DFT results

With LAK on r2SCAN geometries, we obtain for an O atom (bonded to 2 In and 1 Ga; 3.05 Å from the defect) at an O vacancy holding one H (charge -1; as H on metal; the missing O was bonded to 3 In and 1 Zn; nearest metals Zn at 1.9 Å, In at 2.2 Å, In at 2.2 Å, In at 2.8 Å and Zn at 3.5 Å) in a-InGaZnO (In:Ga:Zn = 2:1:1) (remark: such values missed their lab check; a learned potential made the glass; it may ionize in a larger cell; metals trap two of the electrons, and in HSE06 such forms are almost never as stable as charge +1) a quadrupole coupling C_Q of ¹⁷O of 3.85 MHz.

Calculations on the reaction N-H* + Hf(MeCp)2Me(OMe) → N-Hf(MeCp)2Me* + MeOH (Hf(MeCp)2Me(OMe) = methoxo(methyl)bis(methylcyclopentadienyl)hafnium) at a full inhibitor layer of acetic acid (bound by AcOH + NH2* → C2H3O2* + NH3; 4.3 per nm²) on amorphous Si3N4 film surface with NH2 and NH site densities of 4.3 and 4.3 nm⁻², respectively (1.16 nm² cell, gas at 10 Pa) with transition-state theory on HSE06-D3(BJ)//r2SCAN+rVV10 (remark: not checked against measurements; a spectator ligand has slipped on or left its metal; its edge-sharing tetrahedra may be unusually reactive; one patch of a glass that a learned potential made; the slab has a lower form; with estimated vibrations) yield a Arrhenius activation energy of the reaction from the adsorbed state (250 °C) of 2.43 eV, a log10 of the rate constant of the reaction from the adsorbed state in s⁻¹ (250 °C) of -13.6, a log10 of the reverse rate constant in s⁻¹ (250 °C) of 10.5 and a log10 of the reaction probability per collision (250 °C) of -25.1.

With ωB97M-V/SMD//B3LYP-D4, we obtain for the second transition state in the aqueous oxidation of the Si-Si bond of SiH(OSiH3)(SiH3)-SiH3 (a cluster model of silicon's native oxide) by H2O2 (3 further explicit waters, etchant at 1 mol/L, multistep oxidation; at this point: Si-O forms, Si-Si breaks, O-O breaks and 2 H transfers) a Si-Si Wiberg bond order (bond to the leaving group) of 0.77, an intrinsic atomic orbital charge on the central Si of 0.85 e and an intrinsic atomic orbital charge on the leaving Si of 0.24 e.

With ωB97X-D3(BJ), we obtain for gaseous GaMe2(OAc) (name: (acetato)dimethylgallium) a Hirshfeld charge on the Ga atom of 0.53 e, a Hirshfeld charge on each methyl ligand of -0.15 e and a Hirshfeld charge on the acetato ligand of -0.24 e.

With LAK on r2SCAN geometries, we obtain for an O atom (bonded to 1 In and 3 Zn; 3.16 Å from the defect) at an O vacancy (charge 0; the missing O was bonded to 1 In and 3 Zn; nearest metals Zn at 1.4 Å, Zn at 1.8 Å, In at 2.0 Å, Zn at 2.5 Å and Zn at 3.1 Å) in amorphous InZnO_x (In/Zn = 1/3) (remark: such values missed their lab check; a learned potential made the glass; the structure isn't a minimum in HSE06) a quadrupole coupling C_Q of ¹⁷O of 2.61 MHz.

With rev-vdW-DF2//r2SCAN+rVV10, we obtain for the reaction Mo(CO)6 → Mo(CO)5* + CO at a full inhibitor layer of trichloro(propyl)silane (bound by Si(nPr)Cl3 + H* → SiC3H7Cl2* + HCl; 2.7 per nm²), less one molecule per cell, on amorphous Al2O3 film surface with an areal OH density of 7.2/nm² (1.11 nm² cell) (remark: not checked against measurements; one patch of a glass that a learned potential made; the slab has a lower form) a reaction energy (from the separated reactants to the adsorbed products) of 0.31 eV.

With r2SCAN+rVV10, we obtain for the etch step (*Si)2(*SiCl)GeCl + Cl2(g) → (*Si)(*SiCl)GeCl2 + *SiCl (Cl2 breaking the Ge-Si back bond; Ge in place of the reacting Si atom) on Si(100)-(2×1) slab fully Cl-capped at the dimers, one Cl per dimer atom (1.18 nm² cell) a zero-point correction to the adsorption energy before reaction of 0.01 eV and a zero-point correction to the reaction energy (from the separated reactants to the product) of 0.04 eV.

Calculations on the gas-phase dissociation MnCp(NH2)⁻ → Mn(NH2)⁻ + Cp with ωB97M-V//ωB97X-D3(BJ) (remark: not checked against measurements) yield a dissociation energy at 0 K of 2.73 eV.

Calculations on the reaction H3PO4 + GaCl2(PH2)(H2O) → P(O)(OH)2(OGaCl2(H2O)) + PH3 in aqueous solution (undissociated molecules at 1 mol/L in pure water, no explicit solvent) with ωB97M-V/C-PCM//B3LYP-D4 (remark: checked against only a few measurements) yield a Gibbs energy of reaction at 25 °C of -45.5 kJ/mol.

With B3LYP-D4/C-PCM with no outer waters, we obtain for the monocation [Co(C3H6NO3)(H2O)4]⁺ in water solution (octahedral, quartet, ligand bound by 1 amine N and 1 carboxyl O, protonated at alcohol O; ligand, in any protonation state: L-serinate) a O-H bond length of the most positive H of 0.971 Å, a zero-point energy of 529.2 kJ/mol and a coordination number of Co of 6.

With r2SCAN, we obtain for LiTaO3 (R3c) (LiNbO3-type structure, in tension along [10-11], other stresses relaxed) a Young's modulus (at small strain) of 238 GPa.

Calculations on the CH3CH2CH2CH3/Ru(0001) adsorption system with rev-vdW-DF2 (remark: this method missed its lab check) yield an adsorption energy (negative if bound) of -0.53 eV and a formation energy (against CH4(g) and H2(g)) of 1.43 eV.

With RPBE//rev-vdW-DF2, we obtain for the reaction Sc(acac)2* → Sc(acac)* + acac* on Sc/Si-terminated ScSi(010) (axes c < a < b) (acac: acetylacetonate) (remark: this method puts whole depositions too far uphill; the program warned about an electronic state) a reaction energy (each species adsorbed separately) of 1.67 eV.

Calculations on the reaction 3 Ir(Me-amd)(CO)2(g) + 5/3 Si3H8(g) → Ir3Si5(s) + 3 CH3CHNCH3(g) + 3 HCN(g) + 6 CO(g) + 49/6 H2(g) (Me-amd: N,N'-dimethylacetamidinate) with CCSD(T) with measured sublimation enthalpies and rev-vdW-DF2's formation energy of the solid yield a reaction enthalpy at 298 K of -0.15 eV.

Calculations on Cu on Si's site in Si2N2O (Cmc21) (charge +1, spin 2, about C1 symmetry, nucleus: Si with 1 O at 1.61 Å and 3 N at 1.71 to 1.74 Å, 3.15 Å from the atom with the most spin, mean of 2 alike) with HSE06 (remark: the isotropic part lacks core polarization) yield an isotropic ²⁹Si hyperfine coupling a of 7.59 MHz and an axial ²⁹Si hyperfine coupling b (A∥ = a + 2b) of -0.25 MHz.

With ωB97M-V//ωB97X-D3(BJ), we obtain for gaseous GaH2(NH2) (name: amidodihydridogallium) a change in the cation's energy on relaxing from the neutral's geometry of -0.59 eV.